Calculated properties

Q: What does PBEsol on HSE06 geometries give for vanadium substituting for Si in 3C-carborundum (3C polytype, charge 0, spin 1/2, about D2d symmetry, nucleus: V with 4 C at 1.96 Å, part of the defect and with the most spin) (remark: not checked against measurements; not a gapped ground state in this method)?
A: The quadrupole coupling eQVzz/h of ⁵¹V is -4.04 MHz.